| formula | space group | case | functional | remark | result | experiment |
|---|---|---|---|---|---|---|
| Li$_2$AgSn | No. 216 | (110) surface, 9.3 Å film | DFT-PBEsol | - | work function 4.20 eV | - |
| HfZr$_3$C$_2$N$_2$ | No. 65 | - | DFT-PBEsol | doubtful: it includes the strain energy of another functional's geometry | formation energy -1.50 eV per atom | - |
| vanadium digermanide (VGe$_2$) | No. 180 | (0001) surface, 10.9 Å film | DFT (LDA) | - | density of states within about 0.2 eV of the Fermi level 0.908 states/eV per atom; spin polarisation near the Fermi level -0.58 %; largest spin moment on one atom 0.906 μB | - |
| delta1-molybdenum mononitride | - | (11$\bar{2}$0) surface, 8.5 Å film | DFT (r2SCAN) | - | density of states within about 0.2 eV of the Fermi level 0.553 states/eV per atom | - |
| SnGe | No. 156 | Sb on the Ge site (SbGe) (next to 4 Ge), 1 in 12 | SevenNet-l3i5 (machine-learned potential) | - | substitution energy 0.21 eV | - |
| Zr$_2$TiN$_3$ | No. 164 | neutral Zr monovacancy (VZr), 24-atom cell | DFT-PBEsol | - | density of states within about 0.4 eV of the Fermi level 0.324 states/eV per atom | - |
| tetragonal perovskite strontium hafnate | - | - | hybrid DFT (HSE06) | - | computed band gap 5.65 eV | SrHfO3 (cubic perovskite, Pm-3m): band gap 6.1 eV |
| In$_5$P$_2$AsSb$_2$ | No. 8 | - | DFT-PBEsol | - | volume 29.4 Å³ per atom | - |
| Ga$_2$SeS | No. 164 | ultrathin sheet, 2 layers | r2SCAN+D3(BJ) | - | ionization energy 5.89 eV | - |
| K2HCl | R-3m | (11-20) surface, 4.3 Å film | vdW-DF2 | - | electron affinity 0.74 eV | - |
| Ba$_2$TiSnO$_6$ | No. 38 | neutral O monovacancy (VO) (next to 1 Ti), 30-atom cell | DFT-PBEsol | doubtful: the moment doesn't fit the electron count, so bands are partly filled on this k-mesh | net spin moment of the cell 0.919 μB; largest spin moment on one atom 0.146 μB | - |
| Zr$_3$N$_2$ | No. 167 | (0001) surface, 5.2 Å film | DFT-PBEsol | - | work function 4.52 eV | - |
| R-phase bismuth ferrite | - | neutral Bi-on-Fe antisite (BiFe), 30-atom cell | r2SCAN+rVV10 | - | net spin moment of the cell 5 μB; largest spin moment on one atom 3.765 μB | - |
| PtAuIn4 | R-3m | (11-20) surface, 7.0 Å film | DFT-PBEsol | doubtful | density of states within about 0.2 eV of the Fermi level 0.433 states/eV per atom | - |
| HfSSe | No. 156 | ultrathin sheet, 1 layer | hybrid DFT (HSE06) | - | computed band gap 1.45 eV | - |
| AlBN$_2$ | No. 156 | neutral H at an interstitial site (H$_{i}$), under -1% of biaxial strain in the (0001) plane, 36-atom cell | PBE0@PBE | doubtful | computed widest gap near the Fermi level 2.409 eV | - |